crystal & system & theory & remark & shortest bond length between an Cl atom of the adsorbate and an Hf atom of the surface [Å] & shortest bond length between an Al atom of the adsorbate and an O atom of the surface [Å] & closest H···Cl hydrogen-bonding contact, surface O-H as donor [Å] & largest adsorption-induced change in Al-Cl bond length [Å] \\
\hline
AlCl3 adsorbed on the amorphous HfO2 surface carrying 6.7 OH per square nanometre & 0.84 intact molecules per nm² & r2SCAN+rVV10 & one small patch, and a learned potential made the glass; a bond of the surface opens & 3.03 & 1.75 & 2.12 & 0.109 \\